First-principles data

AuSb (space group Fm3̄m, cubic) was studied in the relaxation of a second structure type (r²SCAN), where its calculated change of the functional's gap to the zinc-blende form equals 0.00 eV and its change of volume to the zinc-blende form equals 25.4 %.
Within the relaxation of a second structure type (r²SCAN), LaBi (space group Fm-3m) is found to have a calculated change of the functional's gap to the zinc-blende form of 1.48 eV and a change of volume to the zinc-blende form of 36.4 %.